molybdenum(IV) telluride, nanosheet, uniaxial strain ε<sub>yy</sub> = +0.8%, y in-plane and ⊥ shortest lattice vector
functional: HSE06@PBE
computed band gap: 1.68 eV

HfSn3S5Se3 (space group Pm)
functional: MACE-MPA-0+D3(BJ) (machine-learned potential)
Hill shear modulus: 21.95 GPa
polycrystalline Young's modulus (Hill): 54.90 GPa
polycrystalline Poisson's ratio ν (Hill average): 0.251

hexagonal NaFeSn (space group P6<sub>3</sub>/mmc, no. 194)
functional: PBE
remark: not the ground state
net spin moment: 0.89 μB/atom

monoclinic W<sub>3</sub>MoSe<sub>6</sub>Te<sub>2</sub> (space group Pm, no. 6), ε<sub>biax</sub> = -0.8% in the (001) plane
functional: PBE+D3(BJ)
hole effective mass m<sub>h</sub>* harmonically averaged over directions: 1.116 m0
strain energy E<sub>s</sub>: 1.856 meV/atom
average of the two in-plane principal stresses (tension taken as positive): -1.706 GPa

TiTaRu2 (space group P4/mmm)
functional: AM05
average v<sub>F</sub>: 3.156 10⁵ m/s

rock salt lutetium monosulfide (space group Fm-3m, no. 225)
functional: PBE+D3(BJ)
density of states within about 0.2 eV of the Fermi energy: 0.411 states/eV per atom
average v<sub>F</sub>: 9.378 10⁵ m/s

monoclinic cobalt thiophosphate (space group C2, no. 5)
functional: LDA
remark: not the ground state; doubtful
net spin moment: 0.00 μB/atom

delta-tantalum mononitride (space group Fm-3m, no. 225)
functional: SevenNet-0 (machine-learned potential)
remark: without LO-TO splitting
highest optical phonon frequency at Γ: 407 1/cm